theta-Al2O3, Mg_Al-Si_Al, charge +1, spin 1/2, on the Al site with 4 O at a mean 1.77 Å and the Al site with 6 O at a mean 1.93 Å, about C1 symmetry, nucleus: O with 3 Al at 1.77 to 1.90 Å, 3.09 Å from the atom with the most spin
functional: HSE06 hybrid DFT
remark: HSE06, which gave the structure, may spread the hole too far
¹⁷O A-tensor eigenvalue of smallest magnitude: 0.95 MHz
principal component of A(¹⁷O) with the second-largest magnitude: 1.02 MHz
largest-magnitude principal value of the ¹⁷O hyperfine tensor: -11.6 MHz
core-polarization contribution to the ¹⁷O isotropic hyperfine coupling constant: 3.29 MHz

monoclinic HfO2 (space group P21/c), Zr on Hf's site next to interstitial Cu, charge 0, spin 1/2, about C1 symmetry, nucleus: O with 1 Cu at 1.95 Å and 3 Hf at 2.11 to 2.17 Å, 4.03 Å from the atom with the most spin
functional: HSE06 hybrid DFT
remark: this charge is never the stable one
¹⁷O A-tensor eigenvalue of smallest magnitude: -15.0 MHz
principal component of A(¹⁷O) with the second-largest magnitude: -15.3 MHz
largest-magnitude principal value of the ¹⁷O hyperfine tensor: -42.8 MHz
core-polarization contribution to the ¹⁷O isotropic hyperfine coupling constant: 7.27 MHz

β-Ga2O3, C_O-S_O, charge +1, spin 1/2, on the O site with 3 Ga at a mean 1.91 Å and the O site with 3 Ga at a mean 1.91 Å, about C1 symmetry, nucleus: O with 3 Ga at 1.84 to 1.92 Å, 2.9 Å from the atom with the most spin
functional: HSE06 hybrid DFT
remark: this charge is never the stable one
¹⁷O A-tensor eigenvalue of smallest magnitude: -8.23 MHz
principal component of A(¹⁷O) with the second-largest magnitude: -8.35 MHz
largest-magnitude principal value of the ¹⁷O hyperfine tensor: -23.1 MHz
core-polarization contribution to the ¹⁷O isotropic hyperfine coupling constant: 3.80 MHz

hafnon (HfSiO4), Ti_Hf-v_O, charge -2, spin 1, about Cs symmetry, nucleus: O with 1 Si at 1.61 Å, 1 Hf at 2.17 Å and 1 Ti at 2.21 Å, 2.21 Å from the atom with the most spin, mean of 2 alike
functional: HSE06 hybrid DFT
¹⁷O A-tensor eigenvalue of smallest magnitude: 1.15 MHz
principal component of A(¹⁷O) with the second-largest magnitude: 2.44 MHz
largest-magnitude principal value of the ¹⁷O hyperfine tensor: 3.35 MHz
core-polarization contribution to the ¹⁷O isotropic hyperfine coupling constant: 0.15 MHz

hexagonal GeO2, F_O-F_O, charge -1, spin 1/2, about C1 symmetry, nucleus: O with 2 Ge at 1.72 to 1.82 Å, 1.82 Å from the atom with the most spin, the higher in isotropic coupling's size of 2 such
functional: HSE06 hybrid DFT
remark: this charge is never the stable one
¹⁷O A-tensor eigenvalue of smallest magnitude: -104 MHz
principal component of A(¹⁷O) with the second-largest magnitude: -104 MHz
largest-magnitude principal value of the ¹⁷O hyperfine tensor: -125 MHz
core-polarization contribution to the ¹⁷O isotropic hyperfine coupling constant: 3.38 MHz

m-ZrO2, Si_Zr-Si_Zr, charge +1, spin 1/2, about C1 symmetry, nucleus: O with 4 Zr at 2.15 to 2.37 Å, 2.5 Å from the atom with the most spin
functional: HSE06 hybrid DFT
¹⁷O A-tensor eigenvalue of smallest magnitude: -7.25 MHz
principal component of A(¹⁷O) with the second-largest magnitude: -7.40 MHz
largest-magnitude principal value of the ¹⁷O hyperfine tensor: -28.3 MHz
core-polarization contribution to the ¹⁷O isotropic hyperfine coupling constant: 5.61 MHz

rutile SnO2 (space group P42/mnm), Al on Sn's site next to Al on Sn's site, charge -1, spin 1/2, about Cs symmetry, nucleus: O with 1 Al at 1.97 Å and 2 Sn at 2.07 to 2.08 Å, 2.79 Å from the atom with the most spin, mean of 2 alike
functional: HSE06 hybrid DFT
¹⁷O A-tensor eigenvalue of smallest magnitude: -0.03 MHz
principal component of A(¹⁷O) with the second-largest magnitude: -0.11 MHz
largest-magnitude principal value of the ¹⁷O hyperfine tensor: -12.4 MHz
core-polarization contribution to the ¹⁷O isotropic hyperfine coupling constant: 3.23 MHz

hexagonal La2O3, N_O-Si_La, charge +1, spin 1/2, on the O site with 6 La at a mean 2.73 Å, about Cs symmetry, nucleus: O with 4 La at 2.33 to 2.41 Å, 3.0 Å from the atom with the most spin, mean of 2 alike
functional: HSE06 hybrid DFT
remark: this charge is never the stable one
¹⁷O A-tensor eigenvalue of smallest magnitude: 0.55 MHz
principal component of A(¹⁷O) with the second-largest magnitude: 0.87 MHz
largest-magnitude principal value of the ¹⁷O hyperfine tensor: -1.92 MHz
core-polarization contribution to the ¹⁷O isotropic hyperfine coupling constant: 0.44 MHz